compound & symmetry & case & theory & result \\
\hline
β-GaCo & - & [001]–[110] shear strain: +4.5% & DFT (PBEsol) & electronic density of states near the Fermi level (within about 0.2 eV) 0.702 states/eV per atom; ⟨v$_{F}$⟩ 2.654 10⁵ m/s; E(ε) − E(0) 9.170 meV per atom; τ 5.669 GPa \\
As$_{5}$P$_{3}$ & P3m1, #156 & uniaxial [11-20] strain of +1% & r2SCAN+D3(BJ) & softest optical mode frequency at q = 0 (negative if unstable) 82.19 cm^-1 \\